Simulation summary

W2IrAg [Pmm2, orthorhombic] | PET-OMat-S (machine-learned potential) | lowest ω_opt(Γ) (< 0 if imaginary): 73.65 cm⁻¹
TaWNb [P3m1, trigonal] | PET-OMat-S (machine-learned potential) | lowest ω_opt(Γ) (< 0 if imaginary): 75.97 cm⁻¹
Mg3NH3 [Pm-3m, cubic] | DFT-PBEsol | lowest ω_opt(Γ) (< 0 if imaginary): 186.9 cm⁻¹ | average electronic part of the relative permittivity: 4.688 | long-wavelength index of refraction (isotropic average): 2.165 | birefringence Δn (ne − no): 0.000
OsGe [P2_13, cubic], +1.6% biaxial strain in the (111) plane, other dimensions held | PET-OMAD-S+D3(BJ) (machine-learned potential) | lowest ω_opt(Γ) (< 0 if imaginary): 96.42 cm⁻¹
Na2ClBr [R-3m], +2% biaxial strain in the (10-10) plane | DFT-PBE | lowest ω_opt(Γ) (< 0 if imaginary): 76.86 cm⁻¹ | average electronic part of the relative permittivity: 2.646 | long-wavelength index of refraction (isotropic average): 1.627
cubic double perovskite Sr2ZnWO6, at 8 GPa | DFT-PBE | lowest ω_opt(Γ) (< 0 if imaginary): -155.0 cm⁻¹
GeSi3C3Sn [Cm, monoclinic] | PET-OMAD-S (machine-learned potential) | lowest ω_opt(Γ) (< 0 if imaginary): 114.4 cm⁻¹
Ta3Nb5N8 [P3m1] | PET-OMat-S (machine-learned potential) | lowest ω_opt(Γ) (< 0 if imaginary): 58.22 cm⁻¹
α-Bi2Se3, +3% biaxial strain in the (0001) plane, other dimensions held | DFT (LDA) | lowest ω_opt(Γ) (< 0 if imaginary): 41.62 cm⁻¹
Ba2MnTaO6 [P4/mmm, tetragonal] | PET-OMat-S (machine-learned potential) | lowest ω_opt(Γ) (< 0 if imaginary): 69.32 cm⁻¹
GeS2, free-standing 2D crystal | DFT-PBEsol | lowest ω_opt(Γ) (< 0 if imaginary): 120.0 cm⁻¹
α-Ga, at 4 GPa | DFT-PBE | lowest ω_opt(Γ) (< 0 if imaginary): 76.40 cm⁻¹
Co3Ag [Pmmm] | EAM (force field) | lowest ω_opt(Γ) (< 0 if imaginary): 114.2 cm⁻¹
β-GaSe [P63/mmc] | PBEsol+D3(BJ) | lowest ω_opt(Γ) (< 0 if imaginary): 26.50 cm⁻¹
Cd3MgZn2O6 [P31m, trigonal], -1% uniaxial strain along [11-20] | MACE-MPA-0 (machine-learned potential) | lowest ω_opt(Γ) (< 0 if imaginary): 70.15 cm⁻¹
CoSe [P6_3/mmc, hexagonal], at 3 GPa | WC | lowest ω_opt(Γ) (< 0 if imaginary): 102.8 cm⁻¹
ordered Ge0.5Si0.5O2 [Cmmm, orthorhombic], +1.5% uniaxial strain along [100] | DFT-PBE | lowest ω_opt(Γ) (< 0 if imaginary): 187.2 cm⁻¹ | average electronic part of the relative permittivity: 3.957
LaNdFeO4 [I4mm, tetragonal] | SevenNet-0 (machine-learned potential) | lowest ω_opt(Γ) (< 0 if imaginary): 105.9 cm⁻¹
Mg2GeSnO6 [R3, rhombohedral] | rigid-ion Morse (force field) | lowest ω_opt(Γ) (< 0 if imaginary): 179.6 cm⁻¹
BiTeI, free-standing 2D crystal, +2% biaxial strain in its plane | MACE-MPA-0 (machine-learned potential) | lowest ω_opt(Γ) (< 0 if imaginary): 61.97 cm⁻¹
HfNbTi2O8 [Cmmm, orthorhombic] | SevenNet-l3i5 (machine-learned potential) | lowest ω_opt(Γ) (< 0 if imaginary): 76.86 cm⁻¹
WPtSi [Pnma, orthorhombic] | PET-OMAD-S (machine-learned potential) | lowest ω_opt(Γ) (< 0 if imaginary): 75.62 cm⁻¹
Sn5C3 [P-43m, cubic] | DFT-PBE | lowest ω_opt(Γ) (< 0 if imaginary): 69.63 cm⁻¹
Ti5C2N3 [C2/m] | GFN1-xTB (tight binding) | lowest ω_opt(Γ) (< 0 if imaginary): 187.5 cm⁻¹
Sr2H2ClBr [P4mm, tetragonal], +4.5% shear strain between [110] and [001] | SevenNet-l3i5 (machine-learned potential) | lowest ω_opt(Γ) (< 0 if imaginary): 76.75 cm⁻¹
Li4CuF5 [I4/mmm, tetragonal] | DFT-PBEsol | lowest ω_opt(Γ) (< 0 if imaginary): -91.97 cm⁻¹
KLaZr2O6 [I-42m, tetragonal] | PBEsol+D3(BJ) | lowest ω_opt(Γ) (< 0 if imaginary): -97.09 cm⁻¹
Ge7Si [P3m1], -2.25% uniaxial strain along [11-20], other dimensions held | Tersoff (force field) | lowest ω_opt(Γ) (< 0 if imaginary): 75.03 cm⁻¹
ordered Ge0.375Si0.625 [Amm2, orthorhombic], +1.5% biaxial strain in the (001) plane | Tersoff (force field) | lowest ω_opt(Γ) (< 0 if imaginary): 123.4 cm⁻¹
ReCu2Cl6 [R-3] | rVV10 (remark: not the ground state) | lowest ω_opt(Γ) (< 0 if imaginary): 55.31 cm⁻¹
K2AuTlI6 [P4/mmm, tetragonal] | SevenNet-0 (machine-learned potential) | lowest ω_opt(Γ) (< 0 if imaginary): -39.69 cm⁻¹
MoTe2 [Pnnm, orthorhombic] | DFT-PBEsol | lowest ω_opt(Γ) (< 0 if imaginary): 98.73 cm⁻¹